Simulation summary

NbC (niobium carbide) (space group Fm-3m), Ti diffusing by the vacancy mechanism, occupying the Nb lattice site, associated with a missing Nb atom by PBEsol on r²SCAN geometries (remark: not checked against measurements; the ideal crystal is unstable in this method) -> solute-vacancy binding energy (positive if they attract) -0.06 eV
ZrSi2 (space group Cmcm), Zn migration by the vacancy mechanism, on Si's site, paired with a vacancy of Si, axes c < a < b by RPBE on r²SCAN geometries (remark: not checked against measurements) -> solute-vacancy binding energy (positive if they attract) -0.11 eV
AlTi2C (space group P63/mmc), In diffusing by the vacancy mechanism, occupying the Al lattice site, associated with a missing Al atom by RPBE on r²SCAN geometries (remark: not checked against measurements) -> solute-vacancy binding energy (positive if they attract) 0.11 eV
VN (vanadium nitride) (space group P-6m2), Mn diffusing by the vacancy mechanism, occupying the V lattice site, associated with a missing V atom by RPBE on r²SCAN geometries (remark: not checked against measurements) -> solute-vacancy binding energy (positive if they attract) 0.08 eV
NiSi2 (nickel disilicide) (space group Fm-3m), Ru diffusing by the vacancy mechanism, occupying the Ni lattice site, associated with a missing Ni atom by optB86b-vdW on r²SCAN geometries (remark: not checked against measurements) -> solute-vacancy binding energy (positive if they attract) 0.02 eV
MoSi2 (molybdenum disilicide) (space group I4/mmm), Re diffusing by the vacancy mechanism, occupying the Mo lattice site, associated with a missing Mo atom by r2SCAN meta-GGA (remark: not checked against measurements; may not be converged with the cell's size; a structure wasn't relaxed in its final electronic state) -> solute-vacancy binding energy (positive if they attract) 0.15 eV
TiRu (space group Pm-3m), K diffusing by the vacancy mechanism, occupying the Ti lattice site, associated with a missing Ti atom by RPBE on r²SCAN geometries (remark: not checked against measurements; may not be converged with the cell's size) -> solute-vacancy binding energy (positive if they attract) 0.15 eV
RuSi (ruthenium monosilicide) (space group Pm-3m), Pd diffusing by the vacancy mechanism, occupying the Ru lattice site, associated with a missing Ru atom by r2SCAN meta-GGA (remark: not checked against measurements; may not be converged with the cell's size) -> solute-vacancy binding energy (positive if they attract) 0.40 eV
TiB2 (titanium diboride) (space group P6/mmm), Cd diffusing by the vacancy mechanism, occupying the Ti lattice site, associated with a missing Ti atom by r2SCAN meta-GGA (remark: not checked against measurements; may not be converged with the cell's size) -> solute-vacancy binding energy (positive if they attract) 0.06 eV
Ni2Al3 (space group P-3m1), Pd migration by the vacancy mechanism, on Al's site, paired with a vacancy of Al by RPBE on r²SCAN geometries (remark: not checked against measurements; the host rearranges differently round the pair and the lone vacancy; in the lowest pair an atom of Ni has filled the Al vacancy and left its own site empty) -> solute-vacancy binding energy (positive if they attract) 0.33 eV
WC (tungsten carbide) (space group P-6m2), Zn diffusing by the vacancy mechanism, occupying the C lattice site, associated with a missing C atom by RPBE on r²SCAN geometries (remark: not checked against measurements) -> solute-vacancy binding energy (positive if they attract) 0.43 eV
ZrB2 (zirconium diboride) (space group P6/mmm), Ti diffusing by the vacancy mechanism, occupying the Zr lattice site, associated with a missing Zr atom by RPBE on r²SCAN geometries (remark: not checked against measurements; may not be converged with the cell's size) -> solute-vacancy binding energy (positive if they attract) 0.05 eV
AuAl2 (purple plague) (space group Fm-3m), W diffusing by the vacancy mechanism, occupying the Al lattice site, associated with a missing Al atom by optB86b-vdW on r²SCAN geometries (remark: not checked against measurements) -> solute-vacancy binding energy (positive if they attract) 0.91 eV
Mo2C (space group Pbcn), Cd migration by the vacancy mechanism, on Mo's site, paired with a vacancy of Mo, axes a < c < b by r2SCAN meta-GGA (remark: not checked against measurements) -> solute-vacancy binding energy (positive if they attract) 0.63 eV
TiC (titanium carbide) (space group Fm-3m), Y diffusing by the vacancy mechanism, occupying the Ti lattice site, associated with a missing Ti atom by RPBE on r²SCAN geometries (remark: not checked against measurements) -> solute-vacancy binding energy (positive if they attract) 0.95 eV
ZrC (zirconium carbide) (space group Fm-3m), Li diffusing by the vacancy mechanism, occupying the Zr lattice site, associated with a missing Zr atom by optB86b-vdW on r²SCAN geometries (remark: not checked against measurements) -> solute-vacancy binding energy (positive if they attract) 2.92 eV
RhAl (rhodium aluminide) (space group Pm-3m), Bi diffusing by the vacancy mechanism, occupying the Al lattice site, associated with a missing Al atom by PBEsol on r²SCAN geometries (remark: not checked against measurements) -> solute-vacancy binding energy (positive if they attract) 0.80 eV
MoP (molybdenum phosphide) (space group P-6m2), W diffusing by the vacancy mechanism, occupying the Mo lattice site, associated with a missing Mo atom by r2SCAN meta-GGA (remark: not checked against measurements; a structure wasn't relaxed in its final electronic state) -> solute-vacancy binding energy (positive if they attract) 0.13 eV
Pd2Si (palladium silicide) (space group P-62m), Zr diffusing by the vacancy mechanism, occupying the Pd lattice site, associated with a missing Pd atom by PBEsol on r²SCAN geometries (remark: not checked against measurements; the whole cell distorts, so it may depend on the cell's size) -> solute-vacancy binding energy (positive if they attract) 0.14 eV
AlIr (space group Pm-3m), Fe diffusing by the vacancy mechanism, occupying the Al lattice site, associated with a missing Al atom by PBEsol on r²SCAN geometries (remark: not checked against measurements) -> solute-vacancy binding energy (positive if they attract) -0.06 eV
AlMo3 (space group Pm-3n), Na diffusing by the vacancy mechanism, occupying the Mo lattice site, associated with a missing Mo atom by RPBE on r²SCAN geometries (remark: not checked against measurements) -> solute-vacancy binding energy (positive if they attract) 1.46 eV
RuAl (ruthenium aluminide) (space group Pm-3m), Ta diffusing by the vacancy mechanism, begun from Ta on an Ru site and an Ru vacancy, lowest pair configuration with Ta relocated to an Al site by optB86b-vdW on r²SCAN geometries (remark: not checked against measurements; the host rearranges differently round the pair and the lone vacancy) -> solute-vacancy binding energy (positive if they attract) 0.68 eV
Ta2AlC (space group P63/mmc), Os migration by the vacancy mechanism, on Al's site, paired with a vacancy of Al by optB86b-vdW on r²SCAN geometries (remark: not checked against measurements; the host rearranges differently round the pair and the lone vacancy) -> solute-vacancy binding energy (positive if they attract) 0.05 eV
Ti5Si3 (pentatitanium trisilicide) (space group P63/mcm), Cd diffusing by the vacancy mechanism, occupying the Ti lattice site, associated with a missing Ti atom by RPBE on r²SCAN geometries (remark: not checked against measurements) -> solute-vacancy binding energy (positive if they attract) 0.25 eV
TiSi (titanium monosilicide) (space group Pnma), Co diffusing by the vacancy mechanism, replacing titanium, paired with a titanium vacancy, with b < c < a by r2SCAN meta-GGA (remark: not checked against measurements) -> solute-vacancy binding energy (positive if they attract) 0.38 eV
TaSi2 (tantalum disilicide) (space group P6222), Pd diffusing by the vacancy mechanism, occupying the Ta lattice site, associated with a missing Ta atom by PBEsol on r²SCAN geometries (remark: not checked against measurements) -> solute-vacancy binding energy (positive if they attract) 0.14 eV
TiAl3 (space group I4/mmm), Ir migration by the vacancy mechanism, starting from Ir on Al's site and a vacancy of Al, whose lowest pair has Ir moved to Ti's site by optB86b-vdW on r²SCAN geometries (remark: not checked against measurements; the host rearranges differently round the pair and the lone vacancy) -> solute-vacancy binding energy (positive if they attract) 0.41 eV
MoC (molybdenum monocarbide) (space group P-6m2), Cd diffusing by the vacancy mechanism, occupying the Mo lattice site, associated with a missing Mo atom by r2SCAN meta-GGA (remark: not checked against measurements) -> solute-vacancy binding energy (positive if they attract) 0.96 eV
Nb4N3 (space group I4/mmm), Fe diffusing by the vacancy mechanism, occupying the Nb lattice site, associated with a missing Nb atom by PBEsol on r²SCAN geometries (remark: not checked against measurements) -> solute-vacancy binding energy (positive if they attract) 0.01 eV
Al3Ru2 (space group I4/mmm), Ca diffusing by the vacancy mechanism, occupying the Ru lattice site, associated with a missing Ru atom by RPBE on r²SCAN geometries (remark: not checked against measurements) -> solute-vacancy binding energy (positive if they attract) 1.31 eV
ZrN (zirconium nitride) (space group Fm-3m), Rh diffusing by the vacancy mechanism, occupying the Zr lattice site, associated with a missing Zr atom by RPBE on r²SCAN geometries (remark: not checked against measurements) -> solute-vacancy binding energy (positive if they attract) -0.01 eV
TaN (space group P-62m), Zn migration by the vacancy mechanism, on Ta's site, paired with a vacancy of Ta by optB86b-vdW on r²SCAN geometries (remark: not checked against measurements; may not be converged with the cell's size) -> solute-vacancy binding energy (positive if they attract) -0.23 eV